crystal & system & method & remark & ground-state q$_{Bader}$(C) [e] & final-state partial charge on C from Bader analysis, including the charge of the core hole [e] & number of electrons gained by the adsorbate on core-hole formation from Bader analysis, which overestimates the charge transfer \\
\hline
amorphous SiO$_2$ surface at a coverage of 4.1 Si-CH$_3$ groups per nm² & C atom (in a molecule with no bond to the surface; bonded to H, C and N; 1.4 Å below the adsorbate-free surface's top heavy atom) of intact adsorbed imidazole, coverage 0.69 per nm² & r2SCAN on r2SCAN+rVV10 geometries & one small patch, and a learned potential made the glass & 0.38 & -0.79 & 0.08 \\